| Formula | System | Theory | Remark | Result |
|---|---|---|---|---|
| gas-phase dissociative electron attachment e⁻ + GaCl(NMe2) → GaCl⁻ + NMe2 | - | CCSD(T)//ωB97X-D3(BJ) | not checked against measurements | 0 K thermochemical limit for the reaction 0.71 eV |
| amorphous InGaZnO4 | Zn atom (bonded to 4 O; 2.83 Å from the defect) at an O vacancy (charge +2; the missing O was bonded to 2 In and 1 Zn; nearest metals In at 2.0 Å, In at 2.1 Å, Zn at 2.8 Å, Zn at 3.5 Å and Ga at 3.6 Å) | r2SCAN | not checked against measurements; a learned potential made the glass; includes a lasting rearrangement of the glass; without the cell's charged background, about 0.2 eV higher per unit of positive charge; with the core hole its sign may differ | initial-state chemical shift of the Zn 1s binding energy from its mean in the defect-free film -0.10 eV; initial-state zinc 1s core-electron binding energy minus that of the same atom without the defect 0.24 eV |